Compound & Theory & Remark & Gibbs adsorption energy within the harmonic approximation at 200 °C and 10 Pa [eV] & Gibbs adsorption energy within the harmonic approximation at 300 °C and 10 Pa [eV] & Gibbs adsorption energy within the harmonic approximation at 400 °C and 10 Pa [eV] \\
\hline
ZnF₂ on the (110) surface of tungsten & optB88-vdW//rev-vdW-DF2 & the same calculation in rev-vdW-DF2 missed its lab check on binding energies; an adsorbate has partly split; some starts fell apart, so it may be short-lived & -1.67 & -1.45 & -1.23 \\
CH₂CCCCH₂ on CsCl-structured RuSi(110), mixed Ru/Si termination & RPBE//rev-vdW-DF2 & the same calculation in rev-vdW-DF2 missed its lab check on binding energies & 0.59 & 0.90 & 1.20 \\